First-principles data

Pd3BaGe (Imma, no. 74) by r2SCAN meta-GGA => formation energy -0.66 eV per atom
Co2TaMg (Fm-3m, no. 225) by MACE-MPA-0 (machine-learned potential) => formation energy -0.14 eV per atom
AgRb2Br7 (I4/mmm, no. 139) by r2SCAN meta-GGA => formation energy -1.04 eV per atom
AlIr2Ta2 (P4/mbm, no. 127) by DFT (PBEsol) => formation energy -0.44 eV per atom
Co2HfZr2S8 (C2/m) by DFT (PBEsol) => formation energy -1.16 eV per atom
Au2Cs2SeS5 (C2, no. 5) by r2SCAN meta-GGA => formation energy -0.60 eV per atom
Sr4In2Zn6Sn3Ge5 (Fmm2) by r²SCAN+SOC (remark: doubtful: it includes the strain energy of another functional's geometry) => formation energy -0.37 eV per atom
AlAu3Mn (P21/m, no. 11) by SevenNet-0 (machine-learned potential) => formation energy -0.25 eV per atom
Ga3Zn4AgY2 (P-4m2, no. 115) by HSE06 hybrid DFT => formation energy -0.44 eV per atom
Al3Ag2Y2 (C2/m, no. 12) by vdW-DF3-opt2 (remark: doubtful: it includes the strain energy of another functional's geometry) => formation energy -0.44 eV per atom
Ru3MoGe4 (R3, no. 146) by PET-OMat-S (machine-learned potential) => formation energy -0.19 eV per atom
BiMgKI6 (P312, no. 149) by DFT-LDA (remark: doubtful: it includes the strain energy of another functional's geometry) => formation energy -1.21 eV per atom
PtSnVSe6 (Cm, no. 8), spins ferromagnetic by r²SCAN+D3(BJ) (remark: doubtful: it includes the strain energy of another functional's geometry) => formation energy -0.50 eV per atom
Pd5GeP (P4/mmm, no. 123) by r2SCAN meta-GGA => formation energy -0.46 eV per atom
Al7N2P2As3 (Cm, no. 8) by r2SCAN meta-GGA => formation energy -0.71 eV per atom
TaTi3Se6Te2 (P-6m2) by OFR2 (remark: doubtful: it includes the strain energy of another functional's geometry) => formation energy -0.91 eV per atom